Computed values

1. BaPd₂Ge (space group No. 166): r²SCAN formation energy -0.69 eV/atom
2. Mg₁₂PdIn₃ (space group No. 123): GGA-PBEsol formation energy -0.15 eV/atom
3. V₄WIr₅ (space group No. 123): vdW-DF3-opt2 (remark: doubtful: it includes the strain energy of another functional's geometry) formation energy -0.46 eV/atom
4. Ta₂Nb₂Mn (space group No. 139): PET-OMat-S (machine-learned potential) formation energy -0.08 eV/atom